First-principles data

When Na₄SI₂ in P3̄m1 is calculated with HSEsol, the calculated E_g^dir is 3.72 eV, the D_calc is 2.72 g/cc and the formation energy with respect to competing phases is 105 meV atom⁻¹.
We ran HSE06 on NbTeI₃ in P2/c and found that its calculated E_g^dir is 1.31 eV.
We ran HSE06 on β-Ga₂O₃ in C2/m and found that its calculated E_g^dir is 4.17 eV and its D_calc is 5.91 g/cc. Experiment gives it a smallest direct gap of 4.76 eV (β, monoclinic) and a density of 5.88 g/cm³ (beta).
We ran HSE06 on NaCsSe in P4/nmm and found that its calculated E_g^dir is 3.22 eV.
We ran HSE06 on AgLuTe₂ in P2/m and found that its calculated E_g^dir is 1.70 eV.
We ran HSE06 on Sc₂Cu₂PbO₅ in P2₁/m and found that its calculated E_g^dir is 2.35 eV.
When BiSrO₃ in P2₁/c is calculated with HSE06, the calculated E_g^dir is 2.26 eV, the D_calc is 7.45 g/cc and the formation energy with respect to competing phases is 11 meV atom⁻¹.
When ZrCCl8 in P-1 is calculated with r²SCAN+rVV10, the calculated E_g^dir is 4.04 eV.